First-principles data

As₄Te₃ (R-3m, #166), (0001) in-plane biaxial strain of +1.6%; PBEsol; mean atomic volume: 25.3 Å3/atom
AuSi₂ (Pbca, #61), +1.5% [100]/[001] shear strain; MACE-MPA-0 (machine-learned potential); strain energy Es: 0.326 meV/atom; stress in shear: 0.394 GPa
CuBeSe₂ (I-42d, #122); r2SCAN; density of states within about 0.2 eV of the Fermi energy: 0.678 states/eV per atom
RbRhSe2 (R-3m); LDA; mean atomic volume: 22.9 Å3/atom
BaZn₂Bi₂ (P-3m1, #164); vdW-DF-cx; calculated energy gap: 0.00 eV
AlGaS₂ (Cm, #8); HSE06+D3 (remark: doubtful); effective mass of electrons: 0.50 m_0
Cs4AsI (R-3m); PBEsol; mean atomic volume: 55.9 Å3/atom
Mg2CdZnTe4 (Cm), -1% uniaxial strain along [001]; GLLB-SC; effective mass of electrons: 0.18 m_0